yttrium titanium nitride YTi2N3 [I4/mmm] | rMS-RPBEl | cell volume per atom 11.4 Å^3/atom
Bi4Se2S [R-3m], at 1.5 GPa | DFT (LDA) | cell volume per atom 27.5 Å^3/atom
K2Li2SSe [P4mm] | MGGAC | effective mass of electrons 0.39 m_e
AgHg2AlSe4 [I-42m] | vdW-DF3-opt2 | heat of formation -0.39 eV atom⁻¹
W3S5Te [Cm] | rVV10 | lattice constant a 5.661 Å | unit-cell parameter b 9.801 Å | lattice parameter c 6.771 Å | ρ 7.706 g/cm3 | average nearest-neighbor distance 2.475 Å | conventional unit-cell parameter β 105.6 deg
Cu2CdGeS2Se2 [Fmm2], biaxially strained by -3.6% in the (001) plane, cell otherwise fixed | DFT (PBEsol) | average in-plane stress (tensile positive) -6.915 GPa
NbV3CN3 [P3m1] | DFT (PBEsol) | calculated bandgap energy 0.00 eV
copper lead oxide Cu2PbO2 [C2/c] | hybrid DFT (HSE06) (remark: doubtful: it includes the strain energy of another functional's geometry) | heat of formation -0.75 eV atom⁻¹